Simulation summary

Compound & Symmetry & Case & Method & Result \\
\hline
orthorhombic VGa$_2$O$_4$ & Imma, orthorhombic & - & Meep, on r2SCAN+U & WGP ER (λ = 193 nm) 11.6 dB; wire-grid polarizer transmittance at 193 nm 51 % \\
monoclinic Ni$_5$Mg$_2$B$_4$ & C2/m, monoclinic & (001) surface plane, spin-restricted & r2SCAN meta-GGA & work function 3.81 eV \\
triclinic SrNi$_2$P$_2$O$_8$ & P$\bar{1}$, triclinic & (01$\bar{1}$) surface plane & r2SCAN+U & IP 6.93 eV \\
tetragonal Sn$_2$AgTh & P4/mmm, tetragonal & - & r2SCAN meta-GGA & density 9.48 g/cm^3; energy relative to competing phases 76 meV/atom; cohesive energy E$_c$ 4.19 eV/atom; total DOS at the Fermi energy 0.56 per eV per atom \\